Calculated properties

r2SCAN meta-GGA gives the (101) surface plane of scandium aluminum titanium oxide ScAlTiO5 (space group Pnma, #62) a surface energy σ of 1.2 J/m^2.